We ran r2SCAN + spin-orbit coupling on free holes in Ba2CaUO6 [P21/c, No. 14] and found that its Seebeck coefficient at 300 K (doping 1e+18 per cm³) is 743 μV/K, its Seebeck coefficient at 300 K (doping 1e+19 per cm³) is 545 μV/K, its Seebeck coefficient at 300 K (doping 1e+20 per cm³) is 347 μV/K and its Seebeck coefficient at 300 K (doping 1e+21 per cm³) is 148 μV/K.
When free holes in stannite Cu2CdSnTe4 is calculated with r2SCAN + spin-orbit coupling (remark: The undoped crystal's own electrons and holes change the coefficient by 10 μV/K or more up to 10¹⁹ per cm³ at 300 K, up to 10²⁰ at 600 K and up to 10²⁰ at 900 K, and the second set's often at heavier doping and lower temperature too. Those values, of which some even have their sign reversed, hang on the gap, and on giving electrons and holes the same relaxation time. r2SCAN usually makes a gap too narrow. HSE06 gives these bands a gap of 0.51 eV), the Seebeck coefficient at 300 K (doping 1e+18 per cm³) is -42 μV/K, the Seebeck coefficient at 300 K (doping 1e+19 per cm³) is 168 μV/K, the Seebeck coefficient at 300 K (doping 1e+20 per cm³) is 92 μV/K and the Seebeck coefficient at 300 K (doping 1e+21 per cm³) is 33 μV/K.
When electrons as charge carriers in Ba2SrB6O12 [R-3c, No. 167] is calculated with HSE06 + spin-orbit coupling, the Seebeck coefficient at 300 K (doping 1e+18 per cm³) is -422 μV/K, the Seebeck coefficient at 300 K (doping 1e+19 per cm³) is -229 μV/K and the Seebeck coefficient at 300 K (doping 1e+20 per cm³) is -78 μV/K.
When free holes in Ag2AlF5 [Immm, No. 71] is calculated with r2SCAN + spin-orbit coupling (remark: The holes are so heavy that they may hop rather than move in bands, which the calculation assumes), the Seebeck coefficient at 300 K (doping 1e+18 per cm³) is 746 μV/K, the Seebeck coefficient at 300 K (doping 1e+19 per cm³) is 548 μV/K, the Seebeck coefficient at 300 K (doping 1e+20 per cm³) is 351 μV/K and the Seebeck coefficient at 300 K (doping 1e+21 per cm³) is 171 μV/K.
We ran HSE06 + spin-orbit coupling on electrons as charge carriers in Ga2Al2As2O9 [Pbam, No. 55] and found that its Seebeck coefficient at 300 K (doping 1e+18 per cm³) is -468 μV/K, its Seebeck coefficient at 300 K (doping 1e+19 per cm³) is -273 μV/K, its Seebeck coefficient at 300 K (doping 1e+20 per cm³) is -106 μV/K and its Seebeck coefficient at 300 K (doping 1e+21 per cm³) is -23 μV/K.
When electrons in C6H8Cl2N2O2Zn [Pc] is calculated with r2SCAN + spin-orbit coupling (remark: The electrons are so heavy that they may hop rather than move in bands, which the calculation assumes), the Seebeck coefficient at 300 K (doping 1e+18 per cm³) is -719 μV/K, the Seebeck coefficient at 300 K (doping 1e+19 per cm³) is -521 μV/K, the Seebeck coefficient at 300 K (doping 1e+20 per cm³) is -322 μV/K and the Seebeck coefficient at 300 K (doping 1e+21 per cm³) is -124 μV/K.
We ran r2SCAN + spin-orbit coupling on electrons as charge carriers in RbC2N7O6 [P-1, No. 2] (remark: The electrons are so heavy that they may hop rather than move in bands, which the calculation assumes) and found that its Seebeck coefficient at 300 K (doping 1e+18 per cm³) is -720 μV/K, its Seebeck coefficient at 300 K (doping 1e+19 per cm³) is -522 μV/K, its Seebeck coefficient at 300 K (doping 1e+20 per cm³) is -323 μV/K and its Seebeck coefficient at 300 K (doping 1e+21 per cm³) is -118 μV/K.
When free holes in ordered CuIn0.5Ga0.5S2 [I-42m, No. 121] is calculated with r2SCAN + spin-orbit coupling (remark: The undoped crystal's own electrons and holes change the coefficient by 10 μV/K or more up to 10¹⁸ per cm³ at 600 K and up to 10¹⁹ at 900 K, and the second set's often at heavier doping and lower temperature too. Those values, of which some even have their sign reversed, hang on the gap, and on giving electrons and holes the same relaxation time. r2SCAN usually makes a gap too narrow. HSE06 gives these bands a gap of 1.42 eV), the Seebeck coefficient at 300 K (doping 1e+18 per cm³) is 562 μV/K, the Seebeck coefficient at 300 K (doping 1e+19 per cm³) is 368 μV/K, the Seebeck coefficient at 300 K (doping 1e+20 per cm³) is 194 μV/K and the Seebeck coefficient at 300 K (doping 1e+21 per cm³) is 75 μV/K.
When free holes in ordered In0.875Al0.125As [F-43m, No. 216] is calculated with HSE06 + spin-orbit coupling, the Seebeck coefficient at 300 K (doping 1e+18 per cm³) is 458 μV/K, the Seebeck coefficient at 300 K (doping 1e+19 per cm³) is 264 μV/K, the Seebeck coefficient at 300 K (doping 1e+20 per cm³) is 106 μV/K and the Seebeck coefficient at 300 K (doping 1e+21 per cm³) is 39 μV/K.
We ran r2SCAN + spin-orbit coupling on electrons in Cu3VSe2S2 [Cmm2] (remark: The undoped crystal's own electrons and holes change the coefficient by 10 μV/K or more up to 10¹⁹ per cm³ at 900 K, and the second set's often at heavier doping and lower temperature too. Those values, of which some even have their sign reversed, hang on the gap, and on giving electrons and holes the same relaxation time. r2SCAN usually makes a gap too narrow. HSE06 gives these bands a gap of 1.77 eV) and found that its Seebeck coefficient at 300 K (doping 1e+18 per cm³) is -672 μV/K, its Seebeck coefficient at 300 K (doping 1e+19 per cm³) is -474 μV/K, its Seebeck coefficient at 300 K (doping 1e+20 per cm³) is -280 μV/K and its Seebeck coefficient at 300 K (doping 1e+21 per cm³) is -114 μV/K.
When electrons as charge carriers in Ba2SrMoO6 [C2/m, No. 12] is calculated with r2SCAN + spin-orbit coupling, the Seebeck coefficient at 300 K (doping 1e+18 per cm³) is -560 μV/K, the Seebeck coefficient at 300 K (doping 1e+19 per cm³) is -366 μV/K, the Seebeck coefficient at 300 K (doping 1e+20 per cm³) is -194 μV/K and the Seebeck coefficient at 300 K (doping 1e+21 per cm³) is -69 μV/K.
We ran HSE06 + spin-orbit coupling on electrons in Sr3LaTa3O12 [R3m] and found that its Seebeck coefficient at 300 K (doping 1e+18 per cm³) is -530 μV/K, its Seebeck coefficient at 300 K (doping 1e+19 per cm³) is -336 μV/K, its Seebeck coefficient at 300 K (doping 1e+20 per cm³) is -171 μV/K and its Seebeck coefficient at 300 K (doping 1e+21 per cm³) is -66 μV/K.
When electrons as charge carriers in Li3BP2O8 [P-1, No. 2] is calculated with r2SCAN + spin-orbit coupling, the Seebeck coefficient at 300 K (doping 1e+18 per cm³) is -431 μV/K, the Seebeck coefficient at 300 K (doping 1e+19 per cm³) is -238 μV/K and the Seebeck coefficient at 300 K (doping 1e+20 per cm³) is -83 μV/K.
We ran HSE06 + spin-orbit coupling on electrons as charge carriers in W2MoTe4Se2 [P3m1, No. 156] and found that its Seebeck coefficient at 300 K (doping 1e+18 per cm³) is -422 μV/K, its Seebeck coefficient at 300 K (doping 1e+19 per cm³) is -232 μV/K and its Seebeck coefficient at 300 K (doping 1e+20 per cm³) is -71 μV/K.
We ran r2SCAN + spin-orbit coupling on free holes in GeAs2Se4 [R-3m, No. 166] (remark: The undoped crystal's own electrons and holes change the coefficient by 10 μV/K or more up to 10¹⁸ per cm³ at 600 K and up to 10¹⁹ at 900 K, and the second set's often at heavier doping and lower temperature too. Those values hang on the gap, and on giving electrons and holes the same relaxation time. r2SCAN usually makes a gap too narrow. HSE06 gives these bands a gap of 0.75 eV) and found that its Seebeck coefficient at 300 K (doping 1e+18 per cm³) is 565 μV/K, its Seebeck coefficient at 300 K (doping 1e+19 per cm³) is 369 μV/K, its Seebeck coefficient at 300 K (doping 1e+20 per cm³) is 188 μV/K and its Seebeck coefficient at 300 K (doping 1e+21 per cm³) is 70 μV/K.
When free holes in La2Zr2O7 (lanthanum zirconate) [Cmc21, No. 36] is calculated with HSE06 + spin-orbit coupling (remark: The holes are so heavy that they may hop rather than move in bands, which the calculation assumes), the Seebeck coefficient at 300 K (doping 1e+18 per cm³) is 743 μV/K, the Seebeck coefficient at 300 K (doping 1e+19 per cm³) is 544 μV/K, the Seebeck coefficient at 300 K (doping 1e+20 per cm³) is 348 μV/K and the Seebeck coefficient at 300 K (doping 1e+21 per cm³) is 169 μV/K.